Calculated properties

Compound & Space group & Theory & Atomic volume [Å^3/atom] \\
\hline
Na3Ba(NO3)4 & R32 & DFT-r2SCAN & 14 \\